W (#229), randomly distributed Ag_W substitutional defects, 6.0 per 100 lattice sites, atoms at rest, averaged over directions by LDA + Kubo-Greenwood on PBEsol geometries (remark: spin-orbit coupling, which is left out, would probably raise it) → residual electrical resistivity 40.5 μΩ cm, residual resistivity per unit defect concentration 6.8 μΩ cm per % of sites